Computed values

A C atom (in C2H5; bonded to 3 H and C) of reacted AlEt3 (split into C4H10Al (on O) and C2H5 (on Si)) on OH-terminated amorphous SiO2 (4.1 OH nm⁻²) (at a coverage of 0.69/nm²) was studied in HSE06 ΔSCF on r2SCAN+rVV10 geometries (remark: not checked against measurements; one small patch, and a learned potential made the glass; the surface is metastable, as it has a lower form; other products may be lower), where its ΔE_B(C 1s) relative to C bound to 3 H and C in the free Al(C2H5)3 molecule equals -0.55 eV.